## O-enriched TiN(001)/monoclinic HfO₂(010)/TiN(001) heterostructure (O excess of 3.7 nm⁻²), interstitial H (2.7 Å into the electrode from the electrode's outer plane; nearest its centre are H at 0.0 Å, N at 1.0 Å and Ti at 1.9 Å) in a stack
PBEsol on r2SCAN geometries results
remark: atoms' shifts narrowly missed their lab check; one small model of the interface
initial-state N 1s binding-energy shift caused by the defect (one atom 1.0 Å from the defect's centre): 0.26 eV
initial-state Ti 2p binding-energy shift caused by the defect (mean over 2 atoms 1.9 Å from the defect's centre): -0.18 eV
initial-state Ti 2p binding-energy shift caused by the defect (one atom 2.0 Å from the defect's centre): -0.20 eV
initial-state N 1s binding-energy shift caused by the defect (one atom 2.2 Å from the defect's centre): 0.00 eV
initial-state N 1s binding-energy shift caused by the defect (mean over 2 atoms 2.3 Å from the defect's centre): 0.03 eV
initial-state Ti 2p binding-energy shift caused by the defect (one atom 2.6 Å from the defect's centre): 0.10 eV